First-principles data

Compound  Method  Remark  Log10 of an upper bound on the high-pressure rate constant in s⁻¹ (300 °C)
gas-phase reaction [AlMe2Et]2 → 2 AlMe2Et  a collision-limit estimate on ωB97M-V//PBE0-D3(BJ)  not checked against measurements; at the collision or kT/h limit  13.1